crystal  space group  theory  result
PbIn3AuNa  Cmcm  r²SCAN  density 8.33 g/cm³; energy above competing phases 27 meV/atom; cohesive energy 2.67 eV/atom; states at Fermi level 0.28 per eV per atom
Mg2Cu3Ga  R-3m  r²SCAN  density 5.88 g/cm³; energy above competing phases 5 meV/atom; cohesive energy 3.22 eV/atom; states at Fermi level 0.25 per eV per atom
In3AgP2Te2  P-4m2  r2SCAN+rVV10  density 5.47 g/cm³; energy above competing phases 25 meV/atom; cohesive energy 3.22 eV/atom
L10 PdZn  P4/mmm  r2SCAN+rVV10  density 10.38 g/cm³; energy above competing phases -71 meV/atom; cohesive energy 3.66 eV/atom; states at Fermi level 0.20 per eV per atom